{"compound": "Cs₃RbCu₂P₂", "space_group": "No. 6", "system": "Vac_Rb⁰ center, 32-atom cell, from the pure elements", "method": "r2SCAN", "formation energy [eV]": 0.81}
{"compound": "Al₃PAsSb", "space_group": "No. 156", "system": "Vac_As⁰ center (site 1 of 2), 48-atom cell, from the pure elements", "method": "PET-OMat-S+D3(BJ) (machine-learned potential)", "formation energy [eV]": 3.79}
{"compound": "V₃Mn", "space_group": "No. 223", "system": "Va_Mn⁰ center, 32-atom cell, V-rich", "method": "HSE06", "remark": "doubtful: it includes the strain energy of another functional's geometry", "formation energy [eV]": 2.36}
{"compound": "Zr₃Ta₅C₈", "space_group": "No. 8", "system": "Vac_C⁰ center (site 6 of 8), 48-atom cell, from the pure elements", "method": "HSE06", "remark": "doubtful: it includes the strain energy of another functional's geometry", "formation energy [eV]": 0.68}
{"compound": "Ca₃Ag₃As₂Sb", "space_group": "No. 157", "system": "Ag_Ca⁰ center, 27-atom cell, from the pure elements", "method": "r2SCAN", "formation energy [eV]": 3.11}
{"compound": "CsNa₂P", "space_group": "No. 59", "system": "Hᵢ⁰ center, 32-atom cell, from the pure elements", "method": "PET-MAD-S 1.6 (machine-learned potential)", "formation energy [eV]": -0.15}
{"compound": "PdZrMoSe₆", "space_group": "No. 8", "system": "Vac_Se⁰ center (site 5 of 6), 27-atom cell, from the pure elements", "method": "r2SCAN+rVV10", "formation energy [eV]": 2.04}
{"compound": "WSTe", "space_group": "No. 187", "system": "Vac_W⁰ center (next to 6 S), 24-atom cell, from the pure elements", "method": "SevenNet-0+D3(BJ) (machine-learned potential)", "formation energy [eV]": 3.30}
{"compound": "CdZn₃Sn₂O₈", "space_group": "No. 166", "system": "Zn_Sn⁰ center, 28-atom cell, from the pure elements", "method": "r2SCAN+D3(BJ)", "formation energy [eV]": 3.66}
{"compound": "ordered Si₀.₅Ge₀.₂₅Sn₀.₂₅", "space_group": "No. 44", "system": "Vac_Si⁰ center (next to 1 Ge, 1 Si and 2 Sn), 32-atom cell, from the pure elements", "method": "r2SCAN", "remark": "doubtful: it includes the strain energy of another functional's geometry", "formation energy [eV]": 1.70}
{"compound": "Fe₅Co₃Pt₈", "space_group": "No. 6", "system": "Co_Fe⁰ center (site 4 of 5), 32-atom cell, from the pure elements", "method": "MACE-MPA-0 (machine-learned potential)", "formation energy [eV]": 0.32}
{"compound": "Mg₁₄AgIn", "space_group": "No. 123", "system": "Vac_Mg⁰ center (site 2 of 5), 32-atom cell, from the pure elements", "method": "HSE06", "remark": "doubtful: it includes the strain energy of another functional's geometry", "formation energy [eV]": 0.90}
{"compound": "TiW₄CN₄", "space_group": "No. 38", "system": "Vac_C⁰ center, 50-atom cell, from the pure elements", "method": "PBEsol", "formation energy [eV]": 2.48}
{"compound": "Mg₆RhAg", "space_group": "No. 139", "system": "Rh_Mg⁰ center (13-fold site), 72-atom cell, from the pure elements", "method": "HSE06", "remark": "doubtful: it includes the strain energy of another functional's geometry", "formation energy [eV]": -0.15}
{"compound": "Hf3C2Sb", "space_group": "P63/mmc", "system": "neutral Sb-on-Hf antisite (3-fold site), 48-atom cell, from the pure elements", "method": "BLYP", "remark": "doubtful: it includes the strain energy of another functional's geometry", "formation energy [eV]": 5.33}
{"compound": "Y₂Pt₃CuGe₄", "space_group": "No. 115", "system": "Y_Pt⁰ center (5-fold site), 30-atom cell, from the pure elements", "method": "BEEF-vdW", "remark": "doubtful: it includes the strain energy of another functional's geometry", "formation energy [eV]": 2.79}
{"compound": "Pd₇GaAs₂", "space_group": "No. 139", "system": "Vac_As⁰ center, 30-atom cell, from the pure elements", "method": "MS1", "remark": "doubtful: it includes the strain energy of another functional's geometry", "formation energy [eV]": 2.62}
{"compound": "Ni₆AuZn₅", "space_group": "No. 10", "system": "Au_Ni⁰ center (next to 2 Au, 4 Ni and 6 Zn), 24-atom cell, from the pure elements", "method": "LDA", "remark": "doubtful: it includes the strain energy of another functional's geometry", "formation energy [eV]": 0.21}
{"compound": "KV₅S₈", "space_group": "No. 12", "system": "Va_V⁰ center (site 2 of 3), 28-atom cell, from the pure elements", "method": "vdW-DF-cx", "remark": "doubtful: it includes the strain energy of another functional's geometry", "formation energy [eV]": 2.63}
{"compound": "Rb2KRhCl6", "space_group": "P-3m1", "system": "neutral Rh interstitial, 30-atom cell, from the pure elements", "method": "r2SCAN+D3(BJ)-ATM", "remark": "doubtful: it includes the strain energy of another functional's geometry", "formation energy [eV]": 2.87}
{"compound": "Rh3Ni", "space_group": "I4/mmm", "system": "neutral Rh-on-Ni antisite, 32-atom cell, Rh-rich", "method": "r2SCAN", "formation energy [eV]": 0.19}
{"compound": "VMnNi₁₄", "space_group": "No. 123", "system": "neutral vanadium-on-Ni antisite defect (site 5 of 5), 32-atom cell, from the pure elements", "method": "r2SCAN+rVV10", "remark": "doubtful: it includes the strain energy of another functional's geometry", "formation energy [eV]": -0.23}
{"compound": "LaRhPd₂Al₄", "space_group": "No. 166", "system": "Vac_La⁰ center, 32-atom cell, from the pure elements", "method": "SG4", "remark": "doubtful: it includes the strain energy of another functional's geometry", "formation energy [eV]": 3.79}
{"compound": "CaPt₃P", "space_group": "No. 12", "system": "Vac_Pt⁰ center (12-fold site), 30-atom cell, from the pure elements", "method": "PBEsol", "formation energy [eV]": 1.45}